Calculated properties

Crystal  Symmetry  Theory  Remark  Result
ZnCo3Te4O12  No. 2  r2SCAN  not the ground state  formation energy from the elements -1.13 eV per atom
Ga3AlAs3Sb  Cm  HSE06  -  calculated bandgap 0.67 eV